DFT results

- Ta4Nb3W3 (space group No. 38): mBEEF N(E) within ~0.4 eV of EF 0.998 states/eV per atom
- K2NiF6 (space group Fm-3m), (110) surface, 8.6 Å film: PBEsol+U ionisation energy 8.3 eV
- Mn2Rh3Sb (space group No. 164): GGA-PBEsol calculated energy gap 0.0 eV
- Hf4PtPd (space group No. 123), Zn_Pt defect, site fraction 1/4: optB88-vdW (remark: doubtful: it includes the strain energy of another functional's geometry) substitutional energy 1.9 eV
- CuAl2AsSe2 (100) (space group No. 119), thickness t = 7.9 Å: HSE electron affinity χ 4.2 eV
- CaLaPd4Ge2 (space group No. 187): HSE calculated energy gap 0.0 eV
- cubic CaSiO3 perovskite (space group No. 221), Au_Ca defect, site fraction 1/8: LDA (VWN) (remark: doubtful: the moment doesn't fit the electron count, so bands are partly filled on this k-mesh) total magnetic moment per cell 0.767 Bohr magnetons, highest spin moment of any atom 0.290 Bohr magnetons
- alpha-Mg2C3 (001), thickness t = 5.6 Å: r²SCAN surface energy σ 1.2 J/m2
- Nb4Mn5Al (space group No. 123): GGA-PBEsol lowest zone-centre optic mode frequency (negative when imaginary) 61.36 1/cm
- 4Hb-TaS2, Rh_Ta defect (site 1 of 2), site fraction 1/12: rVV10 substitutional energy 1.7 eV
- SnSb2Te4 (space group No. 166), Ti_Sb defect, site fraction 1/8: rVV10 total magnetic moment per cell 0.997 Bohr magnetons, highest spin moment of any atom 0.860 Bohr magnetons
- K4I3Cl (space group No. 221): PET-OMAD-S (machine-learned potential) volume per atom 40 Å³/atom